First-principles data

compound & space group & functional & result \\
\hline
AgPt$_{3}$ & I4/mmm, No. 139 & r2SCAN & phonon-limited resistivity at 300 K 22.9 μΩ cm \\
Ca2Rh2Zn & Immm & r2SCAN & formation energy -0.49 eV per atom \\